Calculated properties

## Li24 O29 Zr6 (Cm, #8)
r2SCAN+rVV10 results
calculated band gap Eg: 3.46 eV

## normal spinel magnesium aluminium oxide
DD-r2SCANH results
calculated band gap Eg: 9.29 eV